{"compound": "H at the Σ5 (210)[001] symmetric tilt grain boundary in fcc Ag", "system": "most stable site, one solute atom per 0.75 nm²", "method": "r²SCAN", "shortest H-Ag distance from the solute [Å]": 1.90, "Bader partial charge of the H impurity atom [e]": -0.20, "H solute Voronoi volume [Å3]": 10.9}